Q: What does PBEsol give for neutral O_i in WIr3 [Pm-3m] (32-atom cell, W-rich)?
A: The formation energy E_f is 2.3 eV.

Task: estimate the PET-OMat-S (machine-learned potential) result for a neutral Zn-on-Cu antisite (4-fold site) in La2Cu3ZnAl4 [P-4m2] (30-atom cell, from the pure elements).
Answer: formation energy E_f -0.3 eV

Q: What does PBEsol give for neutral S_Se in CsAcSSe [R3m] (28-atom cell, from the pure elements)?
A: The formation energy E_f is -0.2 eV.

Q: What does MACE-MPA-0 (machine-learned potential) give for neutral O_i in La2Pd3AuAs4 [P-4m2] (30-atom cell, from the pure elements)?
A: The formation energy E_f is -1.9 eV.

Task: estimate the SevenNet-l3i5 (machine-learned potential) result for a neutral Ta vacancy (next to 8 Ta) in Ta5Rh [Cmmm] (36-atom cell, Ta-rich).
Answer: formation energy E_f 1.9 eV

Q: What does PET-MAD-S 1.6 (machine-learned potential) give for neutral v_Ge (next to 2 Ge and 8 Mo) in VMo4Ge3 [C2/c] (32-atom cell, from the pure elements)?
A: The formation energy E_f is 0.9 eV.

Q: What does PBEsol give for a neutral I vacancy in Ac3O4I [P4/mmm] (32-atom cell, from the pure elements)?
A: The formation energy E_f is 3.8 eV.

Task: estimate the r2SCAN+rVV10 result for neutral V_Se (site 7 of 8) in Sn4PtS2Se8 [P3m1] (45-atom cell, from the pure elements).
Answer: formation energy E_f 1.5 eV

Task: estimate the WC result for neutral Hf_i in vacancy-ordered double perovskite rubidium hafnium chloride (36-atom cell, from the pure elements) (remark: doubtful: it includes the strain energy of another functional's geometry).
Answer: formation energy E_f 4.0 eV

Task: estimate the HSE06 result for neutral V_Zn (site 3 of 3) in Hf6CuZn5 [C2/m] (24-atom cell, from the pure elements) (remark: doubtful: it includes the strain energy of another functional's geometry).
Answer: formation energy E_f 2.0 eV

Task: estimate the PBEsol result for neutral Hf_Nb in Hf5NbN6 [R32] (48-atom cell, from the pure elements).
Answer: formation energy E_f -1.1 eV

Q: What does PET-OMat-S (machine-learned potential) give for neutral Al_Ag (next to 2 Ag, 5 Al and 5 Co) in Co3Ag2Al3 [C2] (32-atom cell, from the pure elements)?
A: The formation energy E_f is -1.1 eV.

Task: estimate the PET-OMat-S (machine-learned potential) result for a neutral Cl vacancy in CsCrVCl6 [P312] (27-atom cell, from the pure elements).
Answer: formation energy E_f 2.8 eV

Q: What does r²SCAN give for neutral V_Zr in HfZrBi [I4mm] (27-atom cell, from the pure elements)?
A: The formation energy E_f is 1.8 eV.

Task: estimate the r2SCAN+SOC result for a neutral Te vacancy (site 2 of 2) in PdTe2 [Pnma] (24-atom cell, Te-rich) (remark: doubtful: it includes the strain energy of another functional's geometry).
Answer: formation energy E_f 1.1 eV

Q: What does r²SCAN give for neutral O_i in Sc5AlN6 [Pmmm] (48-atom cell, from the pure elements)?
A: The formation energy E_f is -0.1 eV.

Q: What does PBEsol give for a neutral H interstitial in In4AlP2Sb3 [P1] (30-atom cell, from the pure elements)?
A: The formation energy E_f is 0.8 eV.

Task: estimate the LDA result for neutral As_In (site 3 of 4) in ordered In0.8Al0.2P0.4As0.6 [Imm2] (30-atom cell, from the pure elements) (remark: doubtful: it includes the strain energy of another functional's geometry).
Answer: formation energy E_f 1.8 eV

Q: What does MACE-MPA-0+D3(BJ) (machine-learned potential) give for neutral P_Ga in InGaAlP3 [P21] (24-atom cell, from the pure elements)?
A: The formation energy E_f is 1.8 eV.

Task: estimate the LDA result for a neutral O vacancy in Zr4CO [Pnc2] (24-atom cell, from the pure elements) (remark: doubtful: it includes the strain energy of another functional's geometry).
Answer: formation energy E_f 6.5 eV

Task: estimate the TM result for neutral Rh_Si (9-fold site) in HfRh6Si4 [P-6m2] (33-atom cell, from the pure elements) (remark: doubtful: it includes the strain energy of another functional's geometry).
Answer: formation energy E_f 6.1 eV

Task: estimate the OFR2 result for neutral V_N in Zr5C3N2 [R-3m] (40-atom cell, from the pure elements) (remark: doubtful: it includes the strain energy of another functional's geometry).
Answer: formation energy E_f 3.5 eV

Task: estimate the PBEsol result for a neutral Se vacancy (site 4 of 4) in Mg2Pb5Se7 [P-1] (28-atom cell, from the pure elements).
Answer: formation energy E_f 2.5 eV

Q: What does SevenNet-l3i5 (machine-learned potential) give for neutral Bi_Ga (5-fold site) in Sr2Pt4Ga3Bi [C222] (30-atom cell, from the pure elements)?
A: The formation energy E_f is 0.5 eV.

Task: estimate the r²SCAN result for neutral Ge_i in ordered BaPt3Sn0.5Ge0.5 [C2/m] (30-atom cell, from the pure elements).
Answer: formation energy E_f 0.2 eV

Q: What does WC give for neutral V_Ba in BaLaNiBiO6 [Cm] (40-atom cell, from the pure elements) (remark: doubtful: it includes the strain energy of another functional's geometry)?
A: The formation energy E_f is 7.3 eV.

Task: estimate the LDA result for neutral Ca_Zn in Ca3Cu2Zn2P4 [P-3m1] (44-atom cell, from the pure elements) (remark: doubtful: it includes the strain energy of another functional's geometry).
Answer: formation energy E_f -0.5 eV

Task: estimate the PBEsol result for neutral H_i in strontium disilicide (SrSi2) [R-3m] (24-atom cell, Si-rich).
Answer: formation energy E_f 0.0 eV

Q: What does HSE06+D3(BJ) give for neutral V_Se (site 3 of 5) in ordered Hf0.8Zr0.2SeTe [P3m1] (45-atom cell, from the pure elements) (remark: doubtful: it includes the strain energy of another functional's geometry)?
A: The formation energy E_f is 4.1 eV.

Q: What does r²SCAN give for neutral V_Nb in NbNi2Al3 [P4/mmm] (24-atom cell, from the pure elements)?
A: The formation energy E_f is 2.0 eV.

Task: estimate the HSE06+D3(BJ) result for neutral Hf_Zr in Hf2ZrS4Te2 [P3m1] (36-atom cell, from the pure elements) (remark: doubtful: it includes the strain energy of another functional's geometry).
Answer: formation energy E_f 0.1 eV

Q: What does PBEsol give for neutral Se_i in Sc6BSe5 [C2/m] (36-atom cell, from the pure elements)?
A: The formation energy E_f is 2.3 eV.